Computed values

| formula | case | theory | remark | result |
|---|---|---|---|---|
| a-InZnO (In:Zn = 5:1) | Zn atom (bonded to 4 O; 2.11 Å from the defect) at interstitial H (charge -1; as a hydroxyl; nearest metals Zn at 2.1 Å, In at 2.5 Å, In at 2.5 Å, In at 2.6 Å and In at 3.2 Å) | HSE06 on r2SCAN geometries | such values missed their lab check; a learned potential made the glass; it may ionize in a larger cell; metals trap two of the electrons, and in HSE06 such forms are almost never as stable as charge +1 | ⁶⁷Zn NQCC (C_Q) 35.5 MHz |
| anatase TiO2 with 1 Ta for Ti and 1 N for O in 8 formula units | lowest arrangement found, stress-free, space group Cm, the ideal anatase cell's axes a ≤ b | LDA | not checked against measurements | a 3.747 Å; length of lattice vector b 3.783 Å; lattice parameter c 9.546 Å; formula unit volume Vfu 33.84 Å³ |